First-principles data

B3LYP-D4/C-PCM with no outer waters run on aqueous [TaO(C6H4NO2)(OH)3]⁻, distorted octahedral, singlet, ligand bound by 1 carboxyl O and 1 ring N; ligand, in any protonation state: picolinate finished: Ta–O(carboxyl) distance = 2.152 Å, Ta–N_ring bond distance = 2.455 Å, length of the terminal Ta–oxo bond = 1.787 Å, min. bond length (Ta-OH) = 1.988 Å, longest Ta–OH bond = 1.993 Å